* Sn₃Ge₃Si (space group P1), neutral Ge-on-Sn antisite defect (site 1 of 6), 42-atom simulation cell: DFT-PBEsol mean outward shift of the defect site's first shell of neighbours -0.134 Å, largest shift of a host atom 0.136 Å